{"formula": "fluorinated monoclinic HfO2(-111), with 18.3 F per nm², after adding 3.1 HF per nm²", "case": "one impact of a neutral 25 eV Ar atom, impinging normally, impact parameters 1.60 Å (F, 2.5 Å below the top) and 0.76 Å (F, 3.6 Å below the top), slab 0 K", "xc": "r2SCAN", "remark": "not checked against measurements; one trajectory, not a mean; too near zero to tell its sign", "reaction energy for initial slab + free projectile → relaxed slab + outgoing species at rest [eV]": 0.13}
{"formula": "Si(100)-(2×1), with one F on each dimer atom", "case": "one impact of a neutral 75 eV Ar atom, incident along the normal, aimed at a point 0.1 Å from the highest atom, which is F, on a line that passes 0.11 Å from F 1.5 Å above the top and 0.60 Å from Si at the top, slab at 0 K", "xc": "r2SCAN+rVV10 on r2SCAN geometries", "remark": "not checked against measurements; an atom ended towards the impact's periodic image; the slab is thin for this impact; not converged with the k-mesh; one trajectory, not a mean", "reaction energy for initial slab + free projectile → relaxed slab + outgoing species at rest [eV]": 17.34}